formula  space group  case  method  work function [eV]
CaGeSi  R3m  (11-20) surface, 7.8 Å film  PBE  3.2
(110) beta-NiMn surface  -  10.1 Å film  PBEsol  4.8
Ti$_2$VSnS$_4$Se$_4$  -  isolated sheet  PBE  5.6
(100) ZrTiCoSi$_2$ surface  I$\bar{4}$m2  3.8 Å film  PBEsol  3.8